Calculated properties

[DFT (PBEsol)] tetragonal HfMg₃Ni₄ (P4/mmm): density of electronic states g(E) within roughly 0.4 eV on either side of the Fermi level = 0.598 states/eV per atom
[DFT (PBEsol)] monoclinic Br₂ClCs₄H (P2/m), substitutional Te impurity at the Cl site, 1/4 substitution: net μ_spin per cell = 1 Bohr magnetons, largest on-site spin moment = 0.490 Bohr magnetons